DFT results

Hf3AlN2 (Immm, No. 71)
functional: r²SCAN
energy of formation: -0.99 eV/atom

Pb4CdS5 (Immm, No. 71)
functional: PBEsol
energy of formation: -0.53 eV/atom

MoPt3Si2 (P4/mmm, No. 123)
functional: SevenNet-l3i5 (machine-learned potential)
energy of formation: -0.27 eV/atom

LaLuCu2O6 (R32)
functional: PBEsol+D3(BJ)
remark: doubtful: it includes the strain energy of another functional's geometry
energy of formation: -2.02 eV/atom